wurtzite AlN (space group P63mc), Hf on Al's site next to Hf on Al's site, charge +1, spin 1/2, about Cs symmetry, nucleus: Al with 4 N at 1.86 to 1.90 Å, 3.15 Å from the atom with the most spin, mean of 2 alike by HSE06 (remark: the isotropic part lacks core polarization) -> ²⁷Al Fermi contact coupling A_iso 15.9 MHz, axial part b of the aluminum-27 hyperfine interaction (A∥ = A_iso + 2b) 0.87 MHz
corundum (alumina), Si_{Al}–Ca_{Al}, charge +1, spin 1/2, about C1 symmetry, nucleus: Al with 6 O at 1.80 to 2.01 Å, 2.0 Å from the atom with the most spin by DD-PBE0 on HSE06 geometries (remark: the isotropic part lacks core polarization) -> ²⁷Al Fermi contact coupling A_iso -15.9 MHz, axial part b of the aluminum-27 hyperfine interaction (A∥ = A_iso + 2b) 0.52 MHz